CuTlSeS (space group P4̄) was studied in DFT (r2SCAN), where its volume equals 23.9 Å^3/atom.
Within DFT (PBEsol), CoAgAl₆ (space group P6̄m2) is found to have a volume of 15.6 Å^3/atom.